Computed values

RuIr4Pd2Hg2CdGa6 (Pmm2) by DFT (r2SCAN) → density ρ 13.44 g/cc, cohesive energy 4.27 eV atom⁻¹, DOS at the Fermi level 0.26 per eV per atom